Calculated properties

The etch step (*Si)SiCl3 + *Ge-Cl → *Si-*Ge + SiCl4(g), where the two that stay were already bonded before the step (SiCl4 leaving, with a neighbour's Cl; once the site has reacted with 2 HCl) on Si₀.₅Ge₀.₅(100)-2×1 with one Cl saturating the dangling bond of each dimer atom (at the Si that starts bonded to Cl at 2.04, Cl at 2.04, Cl at 2.04 and Si at 2.38 Å, whose 2.38 Å bond breaks, 1.22 nm² cell) was studied in r2SCAN+rVV10 (remark: includes the strain of a crowded layer; one random arrangement of the alloy), where its Si-Cl distance at the transition state (a bond that the reaction forms) equals 2.29 Å, its scissile Ge–Cl bond length in the transition structure equals 2.36 Å and its scissile Si–Si bond length in the transition-state geometry equals 3.33 Å.